Calculated properties

r²SCAN+D3(BJ)-ATM gives ordered Cd0.75Mg0.25S0.5Se0.5 (#160) an atomic volume of 26.1 Å3/atom.

HISS gives AuGeSb (#198) a theoretical energy band gap of 0.00 eV.

HSE06 predicts that YBiO4 (#15) has an atomic volume of 13.1 Å3/atom.

PBEsol predicts that Hf2N (dihafnium nitride) (#166) (remark: doubtful) has a Drude plasma frequency for light polarized in the basal plane of 4.624 eV.

r²SCAN+rVV10+SOC gives Zr2GeAsTe2 (#115) a formation energy of -0.96 eV/atom.

r2SCAN predicts that LaZrPd2Ge2 (#164) has an atomic volume of 20.2 Å3/atom.

PBEsol gives In3BP2Sb2 (#25) (remark: without LO-TO splitting) a highest phonon wavenumber at q = 0 (without LO–TO splitting) of 466 1/cm.

r²SCAN+D3(BJ) gives K3ZnF6 (P-1) (-3% biaxial strain in the (001) plane) an atomic volume of 15.7 Å3/atom.